| compound | symmetry | case | method | remark | result | measured |
|---|---|---|---|---|---|---|
| Hg2SeTe | R3m, No. 160 | - | r2SCAN | doubtful | elastic tensor component C44 11.39 GPa; Hill-averaged Poisson ratio 0.366; longitudinal acoustic velocity (polycrystalline average) 2.813 km s⁻¹; S-wave velocity of the polycrystalline material 1.291 km s⁻¹; θ_D from elastic constants 135.7 K | - |
| Ge2SbGaTe5 | P3m1, No. 156 | - | SevenNet-l3i5 (machine-learned potential) | doubtful: it includes the strain energy of another functional's geometry | E_f -0.13 eV per atom | - |
| AuCl | P63mc | - | MACE-MPA-0+D3(BJ) (machine-learned potential) | - | mean atomic volume 23.4 Å3/atom | - |
| SnSiO4 | Cmmm, No. 65 | under biaxial strain of +1.6% in the (100) plane, other dimensions fixed | PBE | - | frequency of the lowest Γ-point optical mode (negative values denote imaginary frequencies) 153.6 1/cm; average ε_∞ 4.333 | - |
| HCrO2 | Pnma, No. 62 | - | r2SCAN | - | net spin moment 0.75 μ_B/atom | - |
| GaAlN2 | R-3m, No. 166 | - | revPBE+D3 | - | mean atomic volume 8.9 Å3/atom | - |
| Ti3Cu2Ag | Pmmn, No. 59 | - | r2SCAN | - | computed electronic band gap 0.00 eV | - |
| cubic BaZrO3 | - | - | PBE | doubtful | static relative permittivity 65.2 | static permittivity 43 (ceramic, at 1 MHz) |
| Pb3Cd2S3Se2 | R3m, No. 160 | - | HSEsol | - | computed minimum direct band gap 1.108 eV | - |
| RuNiGe2 | P4/mmm, No. 123 | - | r2SCAN | - | electronic DOS in a window of about ±0.2 eV centered on the Fermi energy 0.458 states/eV per atom; mean magnitude of the group velocity on the Fermi surface 4.563 10⁵ m/s | - |
| PtPdSe4 | P21/c | +2% uniaxial strain along [001] | SCAN | doubtful: so small a gap may close between the k-points | computed electronic band gap 0.07 eV | - |
| SiMo4Ge7 | Pm, No. 6 | +0.5% (001) biaxial strain | PBEsol | - | a 6.310 Å; lattice parameter b 3.438 Å; c-axis lattice parameter 8.490 Å; density 8.296 g/cm^3; mean distance to the closest neighbouring atom 2.569 Å; min. Si–1NN distance 2.492 Å | - |